Computed values

[HSE06] interstitial O in amorphous InGaZnO4, at a site where it rests at charge 0 as a peroxide ion, with O bonded to In at 2.15 Å, Ga at 2.20 Å, In at 2.30 Å, and O bonded to Ga at 1.95 Å, Zn at 2.13 Å (remark: a learned potential made the glass; not checked against measurements, and a related check on crystals missed; a single hole may be bound too weakly; one site in one model; includes a lasting rearrangement of the glass): effective correlation energy U_eff = -1.49 eV
[HISS] missing Si atom near the interface of SiO2 on the polar faces of 4H-SiC, 0.7 Å into the 4H-SiC from interface 1, the Si face, (0001), of 4H-SiC against SiO2, at a site bonded to 3 C + 1 O (remark: one site in one model; the defect moves or rebonds away from this site; includes a wider rearrangement of the stack; the same calculation in HSE06 missed its lab check): effective correlation energy U_eff at charge state +1 = 1.31 eV
[TASK] interstitial H near the interface of SiO2 on Si(110), 0.2 Å into the Si from interface 1, bonded to 1 Si at charge +1, bonded to 1 Si at charge -1 (remark: one site in one model; its depth differs with its charge; the same calculation in HSE06 missed its lab check): effective correlation energy U_eff at charge state 0 = -0.95 eV